{"formula": "Hf6CuZn5", "sg": "C2/m", "case": "Ga incorporated on the Zn sublattice (GaZn) (site 1 of 3), 1 in 10", "xc": "r2SCAN+SOC", "density of states within about 0.4 eV of the Fermi level [states/eV per atom]": 0.534}
{"formula": "Cu3AsS4", "sg": "I-42m", "case": "Pd incorporated on the As sublattice (PdAs), 1 in 4", "xc": "WC", "density of states within about 0.4 eV of the Fermi level [states/eV per atom]": 0.352}
{"formula": "Mg8Ag2In", "sg": "Imm2", "case": "Ga incorporated on the In sublattice (GaIn), 1 in 4", "xc": "DFT (r2SCAN)", "density of states within about 0.4 eV of the Fermi level [states/eV per atom]": 0.298}
{"formula": "Ti2Ge", "sg": "P-62m", "xc": "DFT (r2SCAN)", "density of states within about 0.4 eV of the Fermi level [states/eV per atom]": 0.627}